Simulation summary

Within SCAN, Sr2PtCuAs2 [P-6m2] is found to have a formation enthalpy of -1.08 eV atom⁻¹.

Within AM05, In2HgTe2Se2 [P2] is found to have a formation enthalpy of -0.36 eV atom⁻¹.

Within DFT-PBEsol, SbInSe2 [Cm] (remark: doubtful: it relaxed to a cell whose proportions differ from the given one's by over 8%) is found to have a formation enthalpy of -0.27 eV atom⁻¹.

the titanium tantalum silicide Ti2TaSi3 [P2/m] was studied in DFT-PBEsol, where its formation enthalpy equals -0.47 eV atom⁻¹.

Bi2O2Te [I4/mmm] was studied in RPA@r2SCAN, where its formation enthalpy equals -0.98 eV atom⁻¹.

Al2In3As3Sb2 [R3m] was studied in DFT (r2SCAN), where its formation enthalpy equals -0.34 eV atom⁻¹.

Cd3SeTe2 [C2/c] was studied in DFT (LDA) (remark: doubtful: it includes the strain energy of another functional's geometry), where its formation enthalpy equals -0.30 eV atom⁻¹.

the sodium tin zirconium telluride Na2SnZrTe4 [P2/m] was studied in optB86b-vdW (remark: doubtful: it includes the strain energy of another functional's geometry), where its formation enthalpy equals -0.78 eV atom⁻¹.